DFT results

* Ni8Al [No. 139]: EAM (force field) bulk modulus K 177 GPa
* Bi3TeSe3 [No. 11], Pb_Bi (next to 4 Se and 2 Te), 1 in 12: LDA (remark: doubtful: it includes the strain energy of another functional's geometry) energy of substitution -0.45 eV
* RbHg2F5 [No. 71], Li_i^{×}, 32-atom cell, from the pure elements: PBEsol E_form -3.21 eV
* Hf2Zr2O [No. 123], Va_Hf^{×} (14-fold site), 40-atom cell: HSEsol N(E) within ~0.4 eV of EF 0.629 states/eV per atom
* Zr5Ag [No. 123]: PET-OMat-S (machine-learned potential) G_Hill 35.08 GPa, Hill-averaged Young's modulus 93.12 GPa, second-order elastic constant C11 138.0 GPa, second-order elastic constant C12 48.01 GPa, second-order elastic constant C13 80.52 GPa, second-order elastic constant C33 115.9 GPa
* Sr2AgAl (010) [No. 11], 9.3 Å film: TM work function 2.84 eV
* CdAt2 [No. 166], two-dimensional structure, 4 layers: PBEsol calculated lowest direct bandgap 1.443 eV
* Co3Cu [No. 123]: PBEsol cell parameter a 2.466 angstrom, cell length c 7.018 angstrom, volumetric mass density 9.356 g/cm3, average nearest-neighbor distance ⟨dNN⟩ 2.440 angstrom, shortest interatomic distance 2.432 angstrom
* La3MnAlS7 [No. 173], Y_La, 1 in 6: PBEsol (remark: not the ground state) energy of substitution 0.39 eV
* Fe [Fm-3m], (001) surface, 6.8 Å film: PET-OMat-S (machine-learned potential) surface energy σ 2.50 J m-2 [measured: Fe (Im-3m): mean surface energy 1.95 J/m²]
* LaAuGa2Al4 [P4/mmm], Hg substituting for Au, 25% Hg: HSE06 N(E) within ~0.4 eV of EF 0.214 states/eV per atom
* Cd2Si2Sb3As [No. 5]: HSE06 calculated E_gap 0.95 eV
* AlBN2 (100) [No. 115], 12.6 Å film: vdW-DF3-opt2 (remark: doubtful: it includes the strain energy of another functional's geometry) surface energy σ 2.13 J m-2
* Mg2Ti3AlS8 [No. 166], Au_Mg, 1 in 4: HSE06 (remark: doubtful: it includes the strain energy of another functional's geometry) energy of substitution 3.64 eV
* SrRhPdP2 (100) [No. 119], 4.1 Å film: r2SCAN+rVV10 work function 3.49 eV
* Sr2Al7Si [P-4m2], neutral Sr interstitial, 40-atom cell, from the pure elements: rMS-RPBEl (remark: doubtful: it includes the strain energy of another functional's geometry) E_form 4.28 eV
* Ta5V4Mo [Cm]: vdW-DF-cx N(E) within ~0.4 eV of EF 1.374 states/eV per atom
* ordered YGa0.2Al0.8 (110) [No. 123], 7.5 Å film: LDA (remark: doubtful: it includes the strain energy of another functional's geometry) surface energy σ 1.40 J m-2
* MgYAu4Zn2 (11-20) [No. 166], 4.5 Å film: HSE06 (remark: doubtful: it includes the strain energy of another functional's geometry) surface energy σ 0.95 J m-2
* delafossite PdCoO2 [R-3m], Nb substituting for Co, 14.3% Nb: HSE06 (remark: doubtful: the average over energy may be far from the value at the Fermi level itself, and can even change the other way) N(E) within ~0.4 eV of EF 0.263 states/eV per atom
* Mg3La4Sc [P4/mmm]: PET-OMat-S (machine-learned potential) minimum optical phonon frequency ω_min at the Γ point (imaginary modes negative) 48.02 cm-1
* CdHg4Se4Te [No. 119]: PBEsol E_form -0.24 eV per atom
* CsYMnBr6 [P312], (11-20) surface, 3.5 Å film: HSE06 net magnetic moment μ 0.56 μ_B/atom
* ordered Al0.625In0.375 [No. 38]: vdW-DF3-opt1 (remark: doubtful: it includes the strain energy of another functional's geometry) enthalpy of mixing ΔH_mix with respect to pure P63/mmc aluminum and P63/mmc indium 142.0 meV per atom
* RbBaBr3 [No. 59]: DSH calculated largest eigenvalue gap in the neighborhood of the Fermi level 7.182 eV, calculated E_LUMO − E_HOMO 7.182 eV
* Sc5PSe4 (100) [No. 87], 4.3 Å film: HSE06 (remark: doubtful: it includes the strain energy of another functional's geometry) surface energy σ 0.87 J m-2
* Ta3Mo [Fm-3m], (110) surface, 4.6 Å film: r²SCAN average nearest-neighbor distance ⟨dNN⟩ 2.639 angstrom, distance between the top and bottom atomic planes of the slab 2.328 angstrom, shortest interatomic distance 2.611 angstrom
* VW (100) [No. 65], 13.8 Å film: PBEsol work function 3.87 eV
* SrRhAs (001) [No. 198], 9.7 Å film: HISS work function 3.56 eV
* D022 TiAl3 [I4/mmm], Mo substituting for Ti, 1 in 9: optB88-vdW N(E) within ~0.4 eV of EF 0.415 states/eV per atom
* FrMnCl3 [No. 194], Al_Mn, 1 in 6: HSE06 calculated largest eigenvalue gap in the neighborhood of the Fermi level 3.314 eV, calculated E_LUMO − E_HOMO 0.397 eV, M_tot per cell 24 Bohr magnetons, max. atomic spin moment ms 4.489 Bohr magnetons
* RbCu2Br3 [No. 63], S_Br (4-fold site), 1 in 12: r2SCAN+D3(BJ) M_tot per cell 1 Bohr magnetons, max. atomic spin moment ms 0.147 Bohr magnetons